Simulation summary

crystal & space group & case & method & remark & result \\
\hline
quartz (SiO2) & P3221, trigonal & C on the Si site next to Ge on the Si site, charge -1, spin 1/2, about C1 symmetry, nucleus: O with 1 Si at 1.60 Å and 1 Ge at 1.90 Å, 1.9 Å from the atom with the most spin & r²SCAN on HSE06 geometries & this charge is never the stable one; in a test radical the isotropic part was over 25% off the all-electron value & ¹⁷O isotropic hyperfine coupling constant -121 MHz; oxygen-17 anisotropic hyperfine constant b, defined by A∥ = a + 2b -30.7 MHz \\
HfO2 & Pca21 & interstitial H next to interstitial O, charge 0, spin 1/2, about C1 symmetry, nucleus: O with 1 O at 2.05 Å and 3 Hf at 2.09 to 2.22 Å, 2.05 Å from the atom with the most spin & DD-PBE0 on HSE06 geometries & this charge is never the stable one; the electron may be partly the host's own & ¹⁷O isotropic hyperfine coupling constant -61.0 MHz; oxygen-17 anisotropic hyperfine constant b, defined by A∥ = a + 2b -68.8 MHz; oxygen-17 quadrupole coupling constant (QCC) -5.52 MHz; local spin population from Voronoi analysis 0.417 electrons \\